First-principles data

Calculations on La4Pd12Ga in Im-3m, No. 229 with DFT-r2SCAN yield a reflection dip wavelength λ_dip of 680 nm and a reflectance at the dip of 43 %.
Calculations on Nb5Ga2Al in I4/mcm, No. 140 with DFT-r2SCAN yield a reflection dip wavelength λ_dip of 470 nm and a reflectance at the dip of 48 %.
With DFT-r2SCAN, we obtain for V2CuAl in P21/m, No. 11 a reflection dip wavelength λ_dip of 630 nm and a reflectance at the dip of 54 %.
Calculations on Ba2ScPd4Sb3 in P-4m2, No. 115 with DFT-r2SCAN yield a reflection dip wavelength λ_dip of 430 nm and a reflectance at the dip of 31 %.